Simulation summary

## the gas-phase dissociative electron attachment e⁻ + MoH(CO)2 → MoH(CO)⁻ + CO
PBE0-D3(BJ)//ωB97X-D3(BJ) results
remark: not checked against measurements; a ground state's spin is unsure
0 K thermochemical threshold energy: 0.82 eV